r2SCAN meta-GGA predicts that H_i defect in amorphous In-Ga-Zn oxide, cation ratio In:Ga:Zn = 1:3:6 (charge state -1, H bonded to Zn (1.58 Å) and In (2.23 Å), closest O 2.47 Å away from H) (remark: a learned potential made the glass; this method's wavenumbers just missed their lab check) has a frequency of the highest harmonic H mode of 1748 cm⁻¹ and a H Bader charge of -0.44 e. a collision-limit estimate on r²SCAN-D4//PBE0-D3(BJ) gives the gas-phase reaction Ga(acac) → Ga + acac (acac: acetylacetonato) (remark: not checked against measurements) a log10 k_∞ (s⁻¹), upper bound, 200 °C of -28.8, a log10 k_∞ (s⁻¹), upper bound, 300 °C of -20.8 and a log10 k_∞ (s⁻¹), upper bound, 400 °C of -15.1.